Computed values

Formula, Symmetry, System, Method, Remark, Result
unsupported 7-cation-layer Hf0.5Zr0.5O2 (112) slab cleaved from the tetragonal P42/nmc phase, -, "indices in the a, b, c = 3.6, 3.6, 5.2 Å setting, Hf/Zr alternating plane by plane, adsorbate-free", one-shot HSE06 on r2SCAN+rVV10 orbitals and geometries, this method missed its lab check; it may have no barrier to the lower form; only metastable; the k-mesh can miss a band edge, ionization energy from the bulk VBM at the surface with the higher vacuum level 7.95 eV; IE from the bulk valence band edge (lower-E_vac face) 7.81 eV
"*MoOF4 → *MoF4 + *O on NH*-precovered Mo(110), 10.7 NH* nm⁻²", -, supercell area of 1.12 nm², rev-vdW-DF2, "this method missed its lab check on clean surfaces' barriers; the barrier may be too high, as the path starts above the reactants' lowest state; the layer rearranges into a higher form than its reference, and a lower one may exist; no saddle, and the path may rise further", "energy barrier of the proposed pathway from the adsorbed reactant 1.00 eV; highest energy on the proposed pathway, relative to the vapor-phase reactant -1.54 eV"
"Ge(111), with one H on each top Ge atom, after replacing 7.2 H per nm² by Cl", -, "reaction H(surface) + HCl(g) → Cl(surface) + H2(g), 1.25 nm² cell", r2SCAN+rVV10, this method missed its lab check on metals, "average reaction energy from zero to this coverage -0.63 eV; coverage-averaged reaction energy, 4.8 nm⁻² → this coverage -0.54 eV"
reaction Ti(N(CH3)2)3(Cp)* → Ti(N(CH3)2)2(Cp)* + N(CH3)2* on Si/Ti-terminated C54-TiSi2(131) (axes a < b < c), -, -, harmonic transition-state theory on r2SCAN+rVV10//rev-vdW-DF2, "the same calculation in rev-vdW-DF2 missed its lab check on barriers; an adsorbate's ring lies on the surface, and has nearly left its metal", log10 k_fwd (s⁻¹) at 200 °C 2.7; log10 k_fwd (s⁻¹) at 300 °C 4.6; log10 k_fwd (s⁻¹) at 400 °C 5.8
"wz-Zn0.67Mg0.33O with Si and compensating vacancies on 4.17% and 4.17% of the cation lattice sites, respectively", -, "fully relaxed, one Zn28Mg16Si2O48 SQS, uniform switching through the layered hexagonal (P6_3/mmc) structure", HSE06 on r2SCAN+rVV10 geometries, not checked against measurements, ferroelectric switching energy barrier 55.1 meV per formula unit
V_Si-4H complex near the Si3N4/Si(001) interface, -, "located in Si, interface 1 at a distance of 3.8 Å", HSE, one site in one model; the defect moves or rebonds away from this site; includes a wider rearrangement of the stack; not checked against measurements, "Eb(4 H), free-atom reference, positive if bound, EF at EC(Si) 11.31 eV"
CH3 adsorbed on Ru(10-15) precovered with 2.2 tmm per nm², -, "1.35 nm² cell, tmm: trimethylenemethane", rev-vdW-DF2, the layer rearranges into a lower form than its reference; the layer has a lower arrangement that the search missed; the search may have missed a lower arrangement of the layer, net Bader charge of the adsorbate -0.30 e; adsorbate-induced work function change -0.09 eV; highest harmonic wavenumber of the adsorbate 2994 cm⁻¹
α-quartz GeO2, P3121, "Hf on Ge's site next to Si on Ge's site, charge 0, C1 symmetry, local vibrational mode: the 4th highest of 9, mostly of atoms other than the defect's Si", r²SCAN, "its lab check passed, but had no case like this; may lie within the host's longitudinal optical band", harmonic wavenumber 999 cm⁻¹
tetragonal Ti2CN, "I41/amd, No. 141", "vacancy-assisted yttrium migration, atomically ordered alloy, impurity substituting for titanium and paired with a vacant titanium site", PBEsol on r2SCAN geometries, the same calculation in r2SCAN missed its lab check; diffusion in real samples may be far faster, equilibrium-vacancy diffusion activation energy with μ_Ti set to bulk Ti 10.40 eV
Al0.25Ga0.75N capped with SiO2 on its polar surfaces, -, Ga atom (bonded to 3 N at 2.01 to 2.03 Å; 0.0 Å from the defect's centre; 0.5 Å into the Al0.25Ga0.75N from the interface at the metal face (0001) of Al0.25Ga0.75N) at a Ga dangling bond (backed by three N) (charge 0; spin moment 1 μB; 0.5 Å into the Al0.25Ga0.75N from the interface at the metal face (0001) of Al0.25Ga0.75N) in a stack, r2SCAN ΔSCF on HSE06 geometries, atoms' shifts narrowly missed their lab check; one small model of the interface; the mean of any spin-split line, Ga 2p chemical shift relative to the same atom in the absence of the defect 0.06 eV
diamond cubic Si, -, "substitutional iodine atom, q = +2, S = 1/2, n_def = 1 × 10²⁰ cm⁻³, no scattering by free electrons or holes", PBEsol (partly with r2SCAN force constants) + T-matrix and Boltzmann transport, "the same calculation in r2SCAN missed its lab check on dopants that give free carriers; leaves out scattering by the defect's spin or reorientation; from a small supercell, whose images affect the defect strongly", "avg. phonon-defect scattering rate (ΔM only, f = 1 THz) 0.50 ns⁻¹; avg. phonon-defect scattering rate (ΔM only, f = 1.5 THz) 3.9 ns⁻¹; avg. phonon-defect scattering rate (ΔM only, f = 2 THz) 29 ns⁻¹; avg. phonon-defect scattering rate (ΔM only, f = 3 THz) 140 ns⁻¹; avg. phonon-defect scattering rate (ΔM only, f = 4 THz) 53 ns⁻¹; avg. phonon-defect scattering rate (ΔM only, f = 6 THz) 51 ns⁻¹"
beta-Si3N4, P63/m, "interstitial O next to interstitial O, net spin 0 μB at charge 0 and 1 μB at charge -1, in a metastable form at charge -1", DD-r2SCAN + one-dimensional multiphonon theory with HSE06 coupling, "a lower electronic state was found; depends on where the coupling is taken; such values missed their lab check badly, and real capture can be far faster", "direct multiphonon hole capture cross-section at 300 K, charge state -1 5.9e-16 cm²"
calcium at the coincidence-lattice interface of copper (111) with the (0001) face of β-phase Si3N4, -, "solute coverage 1 atom per 0.50 nm², 9:1 coincidence cell, 0° rotation, Si3N4 strained -0.3% and -0.3%", GGA-PBEsol, "not checked against measurements; an idealized interface, with no sites tried inside the Si3N4", solute segregation energy to the lowest-energy site from a substitutional site in bulk Cu (negative if bound) -2.11 eV
breaking of the silicon–silicon bond in SiH3-SiH3 (a molecular model of silicon) by the OH⁻ ion in water, -, "6 extra explicit H2O, [etchant] = 1 M, associative pathway", LC-ωPBE-D3(BJ)/SMD//B3LYP-D4, this method missed its lab check; the change with temperature is unreliable, log10(k_Eyring/s⁻¹) per bond at 80 °C with 1 mol/L etchant 3.0
amorphous In-Ga oxide (In:Ga = 1:2), -, "O atom (bonded to 1 In and 2 Ga; 3.44 Å from the defect) at an O vacancy (charge 0; the missing O was bonded to 3 In and 1 Ga; nearest metals Ga at 1.8 Å, In at 2.0 Å, In at 2.0 Å, In at 2.8 Å and In at 3.6 Å)", HSE06 on r2SCAN geometries, such values missed their lab check; a learned potential made the glass, ¹⁷O QCC (C_Q) 4.54 MHz
gaseous Mg(SiH3)Cl, -, name: chloro(silyl)magnesium, binary-encounter-Bethe (BEB) theory on G0W0 levels//ωB97X-D3(BJ), not checked against measurements, 10 eV total electron ionisation (EI) cross-section 0.0511 Å²; 12 eV total electron ionisation (EI) cross-section 0.648 Å²; 15 eV total electron ionisation (EI) cross-section 2.77 Å²; 20 eV total electron ionisation (EI) cross-section 5.85 Å²; 30 eV total electron ionisation (EI) cross-section 9.42 Å²; 50 eV total electron ionisation (EI) cross-section 11.4 Å²
a-InGaZnO (In:Ga:Zn = 1:4:1), -, "O atom (bonded to 2 In and 1 Ga; 2.46 Å from the defect) at interstitial H (charge -1; as a hydroxyl; nearest metals Zn at 2.4 Å, Ga at 2.5 Å, Zn at 2.6 Å, Ga at 2.6 Å and In at 3.1 Å)", r²SCAN, "not checked against measurements; a learned potential made the glass; metals trap two of the electrons, and in HSE06 such forms are almost never as stable as charge +1; includes a lasting rearrangement of the glass; without the cell's charged background, about 0.2 eV higher per unit of positive charge; with the core hole its sign may differ", "O 1s binding energy shift in the initial-state approximation, relative to the O mean in the pristine film -0.38 eV; O 1s binding energy shift without final-state effects, relative to the same atom in the absence of the defect -0.33 eV"
bare Rh(111) surface, -, "ordered monolayer of the phosphonic acid C8H19O3P (R-PO(OH)2 → RPO3H* + ½ H2, R = octyl)", BEEF-vdW on rev-vdW-DF2 geometries, "not checked against measurements; a small difference, which magnifies errors", "reaction energy ΔEr per molecule inserted into the monolayer (from 3.22 to 4.02 molecules/nm², negative if downhill) -0.8 eV; reaction energy ΔEr per molecule inserted into the monolayer (from 4.02 to 4.60 molecules/nm², negative if downhill) -1.9 eV"
glassy ZrF4, -, "reaction Zr* + 4 F* + SiI4(g) → Zr vacancy + ZrF3I(g) + SiFI3(g) at a top Zr atom (originally bonded to 6 F), 1.39 nm² supercell", HSE06-D3(BJ)//r2SCAN+rVV10, r2SCAN+rVV10 missed its lab check on which materials etch; one site of one small amorphous model, "overall reaction energy, normalised to the number of atoms removed 2.59 eV"
polar Pca2₁ phase of HfO2 with 12.5 cat.% Y and 6.25 cat.% Mo, -, "σ = 0, Hf26Y4Mo2O64 SQS (one configuration), homogeneous P reversal through P4_2/nmc", r2SCAN+rVV10, not checked against measurements; probably an upper bound, ferroelectric switching energy barrier 37.1 meV per formula unit
"second transition state in the aqueous cleavage of the Si-Si bond of SiF-Si at a corner of a ten-atom cage cut from silicon and capped with H, as on a (111) face (a cluster model of silicon) by water (helped by H3PO4)", -, "3 further explicit waters, etchant at 1 mol/L, associative path; at this point: Si-Si breaks and 2 H transfers", ωB97M-V/SMD//B3LYP-D4, -, WBI(Si–Si_leaving) 0.11; IAO partial charge of the central Si 1.08 e; IAO partial charge of the leaving silicon atom -0.33 e
hydroxylated α-cristobalite SiO2(101) with 4.9 single silanols per nm², -, "reaction O-Mn(EtCp)* + N2H4 → O-Mn(NHNH2)* + EtCpH (co-reactant's ligand exchange; following O-H* + Mn(EtCp)2 → O-Mn(EtCp)* + EtCpH; the grafted Mn is bonded to one O and one OH of the surface), 1.63 nm² supercell", r2SCAN+rVV10, this method missed its lab check on barriers, activation barrier from the adsorbed state 1.01 eV; transition-state energy relative to the separated reactants 0.02 eV; backward barrier from the adsorbed products 0.22 eV; overall energy barrier including desorption (largest rise from any state to a later one) 1.77 eV
Pca2_1-phase Hf0.5Zr0.5O2(001) slab between two HfN(001) contacts held at the same potential, -, "8 cation layers, ordered alloy, rock-salt HfN strained to match the film, abrupt interfaces, single domain, polarization referenced to cubic fluorite", PBEsol with a finer k-mesh on r2SCAN+rVV10 geometries, the same calculation in r2SCAN+rVV10 missed its lab check; includes any change in the interface's bonding, change in the interfacial barrier EC − EF on ferroelectric switching (P away from minus toward the electrode) 0.91 eV
cyclo[CCHCHCHCH] adsorbed on the (211) face of Ir carrying an O precoverage of 5.5 per nm², -, supercell area of 1.09 nm², rev-vdW-DF2, -, nearest-neighbour C_ads–Ir_surf distance 2.06 angstrom; longest intra-adsorbate C-C bond length 1.50 angstrom; adsorbate C–H bond length 1.09 angstrom